First-principles data

Crystal; Space group; Theory; Result
SbPS4 (antimony thiophosphate); P-1, #2; r2SCAN+rVV10; "n(Sb 5s) per atom summed over filled states 1.9; mean energy of the filled antimony 5s states measured from the valence band edge -7.83 eV; n(Sb 5p) per atom summed over filled states 2.3; n(P 3p) per atom summed over filled states 2.8; n(S 3p) per atom summed over filled states 4.5; mean energy of the filled sulfur 3p states measured from the valence band edge -2.60 eV"
NpPdNa2O6; R-3, #148; r2SCAN; "n(Pd 4d) per atom summed over filled states 7.8; mean energy of the filled palladium 4d states measured from the valence band edge -3.78 eV; n(Np 6d) per atom summed over filled states 1.7; mean energy of the filled neptunium 6d states measured from the valence band edge -3.59 eV; n(Np 5f) per atom summed over filled states 3.7; mean energy of the filled neptunium 5f states measured from the valence band edge -1.63 eV"